Simulation summary

monoclinic Ru2Ir (Cm) by DFT (r2SCAN) -> N(EF) with SOC 0.79 per eV per atom, cohesive energy including spin-orbit coupling 6.25 eV per atom
hexagonal KAgSO4 (P63) by DFT (r2SCAN) -> effective mass of conduction electrons within the a–b plane 0.56 mₑ, c-axis electron effective mass 0.75 mₑ
monoclinic C9H13Cl2NO2 (P21) by r2SCAN+rVV10 -> average net Bader charge per C atom 0.39 e, average net Bader charge per H atom 0.04 e, average net Bader charge per O atom -1.20 e, average net Bader charge per N atom -1.27 e, average net Bader charge per Cl atom -0.19 e
tetragonal Zr4NiGe (I422) by DFT (r2SCAN) -> ħω_p (intraband, unscreened) 2.96 eV, lowest principal unscreened plasma frequency 2.74 eV, lowest bulk plasmon energy 16.90 eV, negative of the ratio of the real to the imaginary part of the permittivity at 633 nm 0.38, solar absorptance of an opaque sample 38 %, luminous transmittance of a 10 nm thick film 28 %
tetragonal Sc5NbZn4 (P4/mmm) by DFT (r2SCAN) -> reflectivity (450 nm) 48 %, reflectivity (550 nm) 47 %, reflectivity (633 nm) 48 %, reflectivity (650 nm) 49 %
rhombohedral ZrAl8C7 (R-3m) by DFT (r2SCAN) -> absorption cross section per particle volume (C_abs/V) for a small sphere immersed in water, 400 to 700 nm 8.3 μm²/μm³, absorption cross section per particle volume (C_abs/V) for a small sphere immersed in water, 700 to 1350 nm 1.1 μm²/μm³
triclinic Tl2AsHSe4 (P1) by r2SCAN+rVV10 -> E_hull 33 meV/atom, cohesive energy of the solid 2.82 eV per atom, D_calc 6.38 g/cm³, ΔEf with SOC -0.172 eV per atom
rhombohedral Sc3Zr2N4 (R-3m) by DFT (r2SCAN) -> worst-axis ρ0λ 76.6 ×10⁻¹⁶ Ω m²
RuIr (P-6m2), 99Ru Mössbauer spectrum by DFT (r2SCAN) -> Ru Mössbauer isomer shift with respect to ruthenium metal -0.12 mm/s, signed quadrupole coupling constant (QCC) of Ru 0.05 mm/s, electric field gradient Vzz at Ru 0.66 ×10²¹ V/m², Ru quadrupolar asymmetry parameter ηQ 0.00
Mo8Cr (I4/mmm) by DFT (r2SCAN) -> calculated band gap 0.00 eV
tetragonal MgNi4P3 (P4/mmm) by DFT (r2SCAN) -> Ni 3d electron count per atom (filled states) 8.9, Ni 3d-band center vs. EF (occupied states) -2.59 eV, P 3p electron count per atom (filled states) 4.0, P 3p-band center vs. EF (occupied states) -5.53 eV
cubic SrAmHfTiO6 (F-43m) by r2SCAN+U -> size of the spin moment per americium atom with spin-orbit interaction included 6.23 μB, size of the spin moment per titanium atom with spin-orbit interaction included 0.16 μB, net spin moment μS from a spin-orbit calculation 6.85 μB per formula unit
tetragonal Mn12P5 (I4/m) by DFT (r2SCAN) -> NN Mn–P separation 2.29 angstrom
monoclinic CsCaHgBr5 (C2/c) by r2SCAN+rVV10 -> average net Bader charge per Cs atom 0.86 e, average net Bader charge per Ca atom 1.57 e, average net Bader charge per Hg atom 0.72 e, average net Bader charge per Br atom -0.63 e
monoclinic CuMg2O3 (C2/m) by r2SCAN shifted to the HSE06 gap -> refractive index at 589 nm at 37° to the c axis 1.78, refractive index at 589 nm for light polarized at 24° to a 1.95, refractive index along the b axis at 589 nm 2.45
CdAl2Se2S2 (C2) by DFT (r2SCAN) -> effective mass of electrons 0.26 mₑ